Formula  Case  Method  Remark  Result
an O vacancy near the interface of amorphous SiO2 on amorphous InGaZnO4  0.3 Å into the amorphous SiO2 from interface 1, at a site bonded to 1 In + 1 Si + 1 Zn  TASK  one site in one model; a metastable level in HSE06; a nearby site is lower; a lower state of another sort isn't counted; not converged with the cell's size; the same calculation in HSE06 missed its lab check  transition level above valence band of amorphous InGaZnO4 (+2/+1) 2.24 eV
defect complex of an oxygen vacancy and an added nitrogen atom near the a-Al$_{2}$O$_{3}$/a-InGaZnO$_{4}$ heterointerface  distance from interface 1 into the amorphous InGaZnO$_{4}$: 1.5 Å  TASK  one site in one model; the glass itself may hold the carrier; a nearby site is lower; a lower state of another sort isn't counted; the same calculation in HSE06 missed its lab check  transition level above valence band of amorphous InGaZnO4 (+3/+2) 0.91 eV